* RbKSc2S4 in P-6m2: WC volume 22.8 Å³/atom
* PtAl3 in Pm-3m: HSE (remark: doubtful: it includes the strain energy of another functional's geometry) energy of formation -0.53 eV/atom
* YInS2 in P63/mmc: LDA calculated smallest direct gap 1.846 eV
* Ba2SrCaCu in P4/mmm, on the lattice of Ba2SrCaAg: GGA-PBEsol resistivity times mean free path, ρλ (along c) 35.78 10⁻¹⁶ Ω m²
* MgNiP in P-6m2: GGA-PBEsol calculated band gap 0.00 eV
* Zr3RuZn2 in P4/mmm: HSE elastic constant C33 174.1 GPa, elastic constant C44 70.64 GPa, Poisson's ratio (Hill average) 0.288, longitudinal speed of sound in a polycrystal 5.377 km/s, transverse speed of sound in a polycrystal 2.936 km/s, elastic Debye temperature 372.0 K
* NbZr2TiN4 in Pmm2: PET-OMat-S (machine-learned potential) (remark: without LO-TO splitting) top optical phonon 563 cm-1
* In2AlBi3 in Cm: r²SCAN (remark: without LO-TO splitting) top optical phonon 195 cm-1